{"formula": "VN", "sg": "P-6m2", "case": "dissolved Ca, rich limits set by the pure elements or spontaneous vacancies, ignoring other compounds", "xc": "r2SCAN", "remark": "this method missed its lab check; a structure wasn't relaxed in its final electronic state; this route is in doubt", "activation energy for V-vacancy-mediated diffusion at equilibrium under V-rich conditions, referenced to the most stable site [eV]": 6.37, "equilibrium activation energy Q for diffusion via V vacancies in the N-rich limit, measured from its lowest-energy site [eV]": 3.66}